Simulation summary

Crystal  Space group  Case  Method  Mean electron effective mass [electron masses]
ScSbSe3  P2_1/m, #11  +1.6% biaxial strain in the (001) plane, other dimensions held  r2SCAN+D3(BJ)  0.70
MgCd2ZnTe4  R3m  -2.25% biaxial strain in the (0001) plane  DFT-PBEsol  0.09